Calculated properties

Formula, Symmetry, System, Functional, Remark, Result
Ta2PtS4Se2, -, "bromine incorporated on the selenium sublattice in a sheet, 1 in 10", r2SCAN, -, N(E) within ~0.4 eV of E_F 0.126 states/eV per atom
Mo2C, P-31m, "Cu substituting for Mo, 1 in 18", r2SCAN+D3(BJ)-ATM, -, N(E) within ~0.4 eV of E_F 0.546 states/eV per atom
BaPdAgZn, R3m, -, AM05, -, N(E) within ~0.4 eV of E_F 0.400 states/eV per atom
Sc5SnBi4, I4/m, "Pb substituting for Bi, 1 in 12", HSE06, -, N(E) within ~0.4 eV of E_F 0.287 states/eV per atom
AgPt9Mg2, "P4/mmm, tetragonal", "zinc incorporated on the magnesium sublattice, 1 in 4", r2SCAN+SOC, -, N(E) within ~0.4 eV of E_F 0.755 states/eV per atom
WCr3, Fm-3m, "neutral O interstitial, 32-atom cell", PBEsol, doubtful, N(E) within ~0.4 eV of E_F 0.815 states/eV per atom
Al6CuCo5, "Cmmm, orthorhombic", -, BEEF-vdW, -, N(E) within ~0.4 eV of E_F 0.506 states/eV per atom; near-E_F spin polarization 13.61 %; largest local spin magnetic moment μ_spin 0.394 μ_B
AuPt12Sb3, "P4/mmm, tetragonal", "zinc incorporated on the platinum sublattice (site 1 of 5), 1 in 24", r2SCAN, -, N(E) within ~0.4 eV of E_F 0.467 states/eV per atom